compound  space group  system  method  remark  result
(0001) face of beta-Si3N4 bearing 6.0 NH2 and 6.0 NH species per square nanometre  -  surface N atom (bonded to H and Si, and to W of the adsorbate; accepting an H bond from N, donating an H bond to N; level with the adsorbate-free surface's top heavy atom) beside the adsorbed product of the step N-W(NtBu)2(NMe2)* + NH3 → N-W(NtBu)2(NH2)* + HNMe2 (earlier: W(NtBu)2(NMe2)2 binds at N-H and loses NMe2 as HNMe2), surface coverage 0.67 nm⁻²  r2SCAN on r2SCAN+rVV10 geometries  the product may have lower forms  Q_Bader of N (ground state) -1.72 e; Bader charge of N with the core hole (hole charge included) -1.45 e
the aqueous cleavage of the Si-N bond of Si(NH2)2-NH in the ring Si(NH2)2NH(SiH2NH)3 (a cluster model of silicon nitride) by HF2⁻  -  3 further explicit waters, etchant at 1 mol/L, associative path  ωB97M-V/SMD//B3LYP-D4  this method missed its lab check; the change with temperature is unreliable; probably overstates the barrier, as another protonated group would leave first; ωB97M-V's Si-N barriers are far below those from measured etch rates  free energy of activation ΔG_act (80 °C, max. rise from reactants or any prior minimum) 64.9 kJ mol⁻¹; log10 of the Eyring rate constant per bond (s⁻¹) at 80 °C and 1 M etchant 3.3
slab of GaN with SiO2-covered polar faces  -  N atom (bonded to 1 Si at 1.89 Å and 3 Ga at 1.95 to 2.00 Å; bonded to the added Si; 1.3 Å into the GaN from the interface at the Ga face (0001) of GaN) at a Ga dangling bond (backed by three N) with Si in place of the Ga (charge 0; 0.6 Å into the GaN from the interface at the Ga face (0001) of GaN) in a stack  PBEsol ΔSCF on HSE06 geometries  atoms' shifts narrowly missed their lab check; one small model of the interface  N 1s BE shift (reference: mean line position inside defect-free GaN) -0.23 eV; initial-state contribution to the N 1s core-level shift relative to the mean line position inside defect-free GaN -0.19 eV; screening contribution to the N 1s core-level shift, referenced to the average inside the GaN without the defect -0.04 eV
solid Ni(thd)2(tmeda)  -  molecular solid crystallizing in P21/c, primitive cell containing 4 formula units  r2SCAN+rVV10//rev-vdW-DF2  the same calculation in rev-vdW-DF2 missed its lab check on differences between like compounds  sublimation energy excluding zero-point and thermal contributions 145.6 kJ mol⁻¹; heat of sublimation at 298 K (approximated as static energy − 2RT) 140.7 kJ mol⁻¹
reactant complex of the gas-phase ligand exchange Al(CH3CH(CH3)O)(CH3)2 + SiCl(CH3)3 → Al(CH3CH(CH3)O)(CH3)Cl + Si(CH3)4  -  singlet spin state  ωB97X-D3(BJ)  -  entropy relative to the separated reactants at 298 K and 1 bar -182.5 J/(mol K); Hirshfeld charge of the first reactant fragment -0.23 e
Ge(100)-p(2×2) (clean, buckled dimers)  -  surface Ge atom (bonded to 3 Ge, and to Cl of the adsorbate; 0.6 Å below the adsorbate-free surface's top heavy atom) beside intact adsorbed ZrCl4, surface coverage 0.78 nm⁻²  HSE06 ΔSCF on r2SCAN+rVV10 geometries  its lab check passed, but had no case like this; a 3p hole stands in for the 3d one  Ge 3d5/2 core ionization energy (relative to the vacuum level of the surface with no adsorbate, calibrated using one experimental peak) 34.35 eV; Ge 3d5/2 chemical shift referenced to the substrate's own Ge 3d5/2 line 0.53 eV
In2O3 in the Ia-3 structure with 1.56% substitution of In by Tl (4.8×10²⁰ cm⁻³)  -  charge-neutral periodic doping, site bonded to 6 oxygen atoms, cell fixed to the undoped r2SCAN lattice, dopant site symmetry 2, no spin-orbit interaction  TASK on r2SCAN geometries  not checked against measurements; another form is close in energy, and other methods may prefer it  doping-induced shift of the lowest VBM-derived level -0.008 eV; spectral weight in the lowest-energy level arising from valence band edge splitting 81 %; doping-induced shift of the second-lowest sublevel of the split valence band edge 0.054 eV; share of the valence-band-edge spectral weight in the second-lowest split level 19 %
Ru  P63/mmc, hexagonal  ordered substitutional alloy with Sc occupying 1/16 of the Ru sites, electrically neutral P-6m2 cell of Ru15Sc, tensile test along [0001], fully relaxed apart from the imposed strain  r2SCAN  run without spin, though a magnetic state lies lower at the highest stress  interatomic distance for the most elongated Ru–Ru neighbor pair under 0% tensile strain 2.672 Å; interatomic distance for the most elongated Ru–Ru neighbor pair under 1% tensile strain 2.690 Å; interatomic distance for the most elongated Ru–Ru neighbor pair under 2.5% tensile strain 2.721 Å; interatomic distance for the most elongated Ru–Ru neighbor pair under 5% tensile strain 2.777 Å; interatomic distance for the most elongated Ru–Ru neighbor pair under 7.5% tensile strain 2.851 Å; interatomic distance for the most elongated Ru–Ru neighbor pair under 10% tensile strain 2.960 Å
freestanding (101)-oriented ZrO2 thin film 8 cation layers thick, cut from the ferroelectric orthorhombic Pca2_1 phase  -  polar axis [001], coverage of 4 H2O per 37 Å² on each face, with 1 H⁺ per 37 Å² shifted from the positive face to the negative face  r2SCAN+rVV10  not checked against measurements  deviation of the cation interplanar spacing d_1,2 from its bulk value (planes indexed from the surface with positive polarization charge) 1.6 %; deviation of the cation interplanar spacing d_2,3 from its bulk value (planes indexed from the surface with positive polarization charge) -2.7 %; deviation of the cation interplanar spacing d_3,4 from its bulk value (planes indexed from the surface with positive polarization charge) 1.9 %; deviation of the cation interplanar spacing d_4,5 from its bulk value (planes indexed from the surface with positive polarization charge) -0.8 %
otherwise clean Si(111)-2×2 with adatoms  -  band of the bend of GeH bonded to three Si (2 modes per cell) at the reacting site before the step Cl* + H* → HCl(g) (at an adatom and the nearest rest atom (Si-Cl and Ge-H)), lateral cell size 1.5 nm²  r2SCAN+rVV10  -  position of the band's lowest-lying mode in the harmonic approximation 575 1/cm; position of the band's highest-lying mode in the harmonic approximation 584 1/cm
the reaction Al(C2H5)I* → AlI* + C2H5* on Al-terminated D023-ZrAl3(110)  -  -  optB88-vdW//rev-vdW-DF2  this method puts whole depositions too far uphill  reaction energy at infinite separation of the adsorbed species 0.39 eV
cubic Sc2O3  Ia-3  Zr on Sc's site, charge +1, on the Sc site with 6 O at 2.08 to 2.16 Å, atom: Sc with 6 O at 2.08 to 2.16 Å, 3.3 Å from the defect  r2SCAN  -  QTAIM atomic charge of Sc in the ground state 2.08 e; Δq_Bader(Sc) relative to the pristine bulk 0.00 e
amorphous oxide of Ga and Zn in the atomic ratio 5:1  -  O atom (bonded to 2 Ga and 2 Zn; 3.95 Å from the defect) at interstitial H (charge -1; as a hydroxyl; nearest metals Ga at 2.3 Å, Zn at 2.4 Å, Ga at 2.6 Å, Ga at 3.1 Å and Zn at 3.2 Å)  r2SCAN  not checked against measurements; a learned potential made the glass; metals trap two of the electrons; without the cell's charged background, about 0.2 eV higher per unit of positive charge; with the core hole its sign may differ  O 1s BE shift (initial state only) vs. mean O BE of the defect-free film 0.28 eV; initial-state O 1s core-level shift (CLS) from the same atom's binding energy in the pristine structure -0.12 eV
wurtzite ZnO  P63mc, hexagonal  C_O, overall spin moment 3 μB when the defect charge is +1, 2 μB when it is 0  HISS + one-dimensional multiphonon theory with HSE06 coupling  one charge is never the lowest (negative U); the carrier changes its orbital on the way; such values missed their lab check badly, and real capture can be far faster  direct non-radiative multiphonon capture cross-section for holes at room temperature, defect initially in charge state 0 4.8e-18 cm²
α-quartz SiO2  -  (H_i–Sn_Si) defect complex, overall spin moment 0 μB when the defect charge is +1, 1 μB when it is 0  HSE06  such values missed their lab check  relaxation energy in charge state +1, from the equilibrium geometry of charge state 0 2.11 eV; Huang-Rhys parameter for charge state +1, from the relaxed geometry of charge state 0 91; effective phonon frequency ħΩ for charge state +1 in the +1/0 configuration coordinate diagram 20 meV; relaxation energy in charge state 0, from the equilibrium geometry of charge state +1 1.87 eV; Huang-Rhys parameter for charge state 0, from the relaxed geometry of charge state +1 67; effective phonon frequency ħΩ for charge state 0 in the +1/0 configuration coordinate diagram 24 meV
amorphous oxide of In and Ga in the atomic ratio 1:2  -  O atom (bonded to 2 In and 2 Ga at 2.00 to 2.22 Å), quenched structure 4, no defects  HSE06 on r2SCAN geometries  such values missed their lab check; a learned potential made the glass  nuclear quadrupole coupling constant C_Q of ¹⁷O 1.80 MHz
tetragonal RuO2  P42/mnm, tetragonal  V_O–S complex, S coordinated by 3 Ru and 1 O, vacancy formation energy included, S referenced to S2 gas and removed O to elemental O  RPBE on rescaled r2SCAN geometries  not checked against measurements; run without spin, though r2SCAN would give the crystal moments  solution energy without ZPE correction 2.06 eV; ZPE-corrected solution energy (ZPE from r2SCAN) 2.12 eV
Langmuir–Hinshelwood step cyclo[CCCH2CH2CCCH2CH2](a) + O(a) → cyclo[CCCH2CH2CCCH2CH](a) + OH(a) over Ir(100)  -  -  harmonic transition-state theory on r2SCAN+rVV10//rev-vdW-DF2  the same calculation in rev-vdW-DF2 missed its lab check on barriers  log10 of the forward rate constant in site⁻¹ s⁻¹ at 200 °C and unit coverages 3.0; log10 of the forward rate constant in site⁻¹ s⁻¹ at 300 °C and unit coverages 4.8; log10 of the forward rate constant in site⁻¹ s⁻¹ at 400 °C and unit coverages 6.0; log10 of the site-normalized backward rate constant in s⁻¹ at unit coverages, 300 °C 2.0
Al on Si's site near the interface of SiO2 on Si0.75Ge0.25(001) strained to Si  -  1.3 Å into the amorphous SiO2 from interface 1, at a site bonded to 4 O  r2SCAN  one site in one model; shallow levels aren't counted  q (E_VBM ≤ E_F ≤ E_CBM, Si0.75Ge0.25) -1 e
cubic RuTi  Pm-3m, cubic  Cl_i, p(Cl2) = 1 bar, compound formation neglected  RPBE on rescaled r2SCAN geometries  not checked against measurements  log₁₀ solubility of Cl (Cl/host atomic ratio) at 100 °C -74.8; log₁₀ solubility of Cl (Cl/host atomic ratio) at 400 °C -43.6; log₁₀ solubility of Cl (Cl/host atomic ratio) at 800 °C -29.1
wurtzite GaN co-doped with Li (4.17% of cation sites) and Ta (4.17% of cation sites)  -  unstressed, disorder represented by a single Ga44Li2Ta2N48 quasirandom cell  HSE06  this method missed its lab check  calculated E_g (counting any defect levels) 3.00 eV
pristine (111) facet of Pt  -  ordered monolayer of the carboxylic acid C12H24O3 (R-COOH → RCOO* + ½ H2, R = 11-hydroxyundecyl), molecules packed at 4.28 per nm², 2 to a cell  optB88-vdW on rev-vdW-DF2 geometries  this kind of calculation missed its lab check; such changes were mostly too negative; noisy by about 0.05 eV  work function shift ΔΦ on coating -2.40 eV
Ta(CH3)2Cl2* → Ta(CH3)Cl2* + CH3* on the N-terminated ε-TaN(10-11) surface  -  -  harmonic transition-state theory on r2SCAN+rVV10//rev-vdW-DF2  the same calculation in rev-vdW-DF2 missed its lab check on barriers; an earlier saddle may be higher  log₁₀ of the forward rate constant k_f (s⁻¹) at 200 °C 10.8; log₁₀ of the forward rate constant k_f (s⁻¹) at 300 °C 11.4; log₁₀ of the forward rate constant k_f (s⁻¹) at 400 °C 11.8; log10 of the site-normalized backward rate constant in s⁻¹ at unit coverages, 300 °C 3.7
an O vacancy in amorphous In-W-Zn oxide (In:W:Zn = 3:1:2)  -  -  HSE06  a learned potential made the glass; probably too shallow; leaves out levels buried in the valence band; some of its traps are shallow in r2SCAN, and may ionise in a larger cell  σ(occupied KS defect level) over sites, q = 0 0.52 eV